Ta5W (P4/mmm), (101) surface, 12.4 Å film; PET-OMat-S (machine-learned potential); specific surface energy 2.73 J/m2
MgPt2Si2 (C2/m), (010) surface, 10.3 Å film; DFT-HSE06 (remark: doubtful: it includes the strain energy of another functional's geometry); specific surface energy 2.08 J/m2
WPt5Zn4(101) surface (P4/mmm, No. 123), 8.3 Å thin film; HSE03 (remark: doubtful: it includes the strain energy of another functional's geometry); specific surface energy 1.94 J/m2
SrPdAl3(100) surface (I4mm, No. 107), 13.0 Å thin film; DFT-r2SCAN; specific surface energy 1.09 J/m2
BaPt2Al2 (P4/nmm), (100) surface, 8.9 Å film; DFT-PBEsol; specific surface energy 0.94 J/m2
In2GaTe2Se(100) surface (Imm2, No. 44), 6.3 Å thin film; DFT-HSE06 (remark: doubtful: it includes the strain energy of another functional's geometry); specific surface energy 0.30 J/m2
TiTaW4(100) surface (Cmmm, No. 65), 4.5 Å thin film; DFT-r2SCAN; specific surface energy 3.14 J/m2
Hf6AuAs2(10-10) surface (P-62m, No. 189), 6.4 Å thin film; SOGGA (remark: doubtful: it includes the strain energy of another functional's geometry); specific surface energy 2.04 J/m2
ordered Rb0.8K0.2I(100) surface (I4/mmm, No. 139), 10.2 Å thin film; DFT-PBEsol; specific surface energy 0.17 J/m2
Sc2AgGa2 (P4/mbm), (100) surface, 13.4 Å film; DFT (LDA) (remark: doubtful: it includes the strain energy of another functional's geometry); specific surface energy 1.80 J/m2
In2AlN3(11-20) surface (P-3m1, No. 164), 4.7 Å thin film; DFT-r2SCAN; specific surface energy 2.09 J/m2
Ag2Zn3Ga2(001) surface (C2/m, No. 12), 19.6 Å thin film; AM05 (remark: doubtful: it includes the strain energy of another functional's geometry); specific surface energy 0.87 J/m2
CoNi3Al3(010) surface (Imm2, No. 44), 8.8 Å thin film; DFT-PBEsol; specific surface energy 2.21 J/m2
Y2ScIn3Se6(010) surface (C2/m, No. 12), 18.0 Å thin film; PET-OMat-S (machine-learned potential); specific surface energy 0.54 J/m2
ScPdGa (P-6m2), (11-20) surface, 13.1 Å film; r2SCAN+SOC (remark: doubtful: it includes the strain energy of another functional's geometry); specific surface energy 1.64 J/m2
MgTiAuAg (F-43m), (110) surface, 11.4 Å film; DFT-HSE06 (remark: doubtful: it includes the strain energy of another functional's geometry); specific surface energy 1.29 J/m2